ordered Hf2.5Ti0.5In (space group C222) by DFT (PBEsol) → V/N 21 A^3/atom
CsVTe2 (space group C2/c) by DFT-LDA → density of states within about 0.4 eV of the Fermi energy 0.876 states/eV per atom, spin polarization P close to the Fermi level 28.36 %, maximum spin magnetic moment on a single atom 1.421 Bohr magnetons